Crystal & Space group & System & Functional & Remark & Result \\
\hline
Ti$_3$WAu$_2$ & P4/mmm & - & DFT (r2SCAN) & - & DOS near E$_F$ (about ±0.2 eV) 0.852 states/eV per atom; spin polarisation of the electronic states near the Fermi level 6.41 %; polarization-averaged intraband plasma energy 4.242 eV; basal-plane Drude plasma energy ħω_p 4.607 eV; ħω_p,c 3.398 eV; bulk resistivity × MFP, directional mean 11.04 10⁻¹⁶ Ω m² \\
ZrAuAg & I4mm & - & mBEEF & - & enthalpy of formation -0.44 eV per atom \\
TiSnTe$_4$ & P3m1 & - & HSE06+D3(BJ) & - & wavenumber of the lowest-lying optical phonon at the Brillouin zone centre (negative if imaginary) 26.63 cm^-1 \\
half-Heusler ZrIrAs & - & - & r2SCAN+D3(BJ) & - & volume per atom 18.9 A^3/atom \\
TiTaMo$_6$ & Amm2 & - & EAM (force field) & without LO-TO splitting & highest-frequency Γ mode without LO–TO splitting 296 cm^-1 \\
LaSeF & Cmcm & - & DFT (r2SCAN) & - & volume per atom 26.7 A^3/atom \\
ordered Mg$_{0.5}$Hg$_{0.5}$S & C2/m & - & GW (G₀W₀@PBEsol) & - & calculated minimum direct band gap 3.279 eV \\
K4Na4SOSe2 & I4mm & - & DFT (PBEsol) & - & volume per atom 25.2 A^3/atom \\
MgMnC$_2$O$_6$ & R$\bar{3}$ & biaxially strained by -1% in the (10$\bar{1}$0) plane & M08-SO & - & magnetic moment 0.50 μB per atom \\
Sr2SF2 & I4/mmm & - & DFT (r2SCAN) & - & calculated density 4.185 g cm⁻³; average nearest-neighbor distance 2.606 Å; unit cell dimension a 3.895 Å; cell parameter along the c axis 12.83 Å; average distance from Sr to its 4 nearest neighbors 2.444 Å \\
full-Heusler Co$_2$FeAl & - & biaxially strained by -1% in the (001) plane & SevenNet-0 (machine-learned potential) & - & wavenumber of the lowest-lying optical phonon at the Brillouin zone centre (negative if imaginary) 178.2 cm^-1 \\
W$_2$TiSi$_2$C$_5$ & R3m & +2% uniaxial deformation along [0001] & hybrid DFT (HSE06) & - & DOS near E$_F$ (about ±0.2 eV) 0.256 states/eV per atom; E(ε) − E(0) 5.212 meV per atom; uniaxial tensile stress (negative in compression) 7.288 GPa \\
Sr$_2$CdI$_6$ & P$\bar{3}$1m & - & rVV10 & - & wavenumber of the lowest-lying optical phonon at the Brillouin zone centre (negative if imaginary) 12.82 cm^-1 \\
LaZn$_5$P & P4/mmm & - & hybrid DFT (HSE06) & - & calculated electronic band gap 0.00 eV \\
Ag2TeI6 & R-3 & - & optB88-vdW & without LO-TO splitting & highest-frequency Γ mode without LO–TO splitting 150 cm^-1 \\
SnSi$_5$ & P3m1 & - & DFT (LDA) & doubtful: the gap is so narrow that the bands may be crossed or inverted & calculated electronic band gap 0.07 eV \\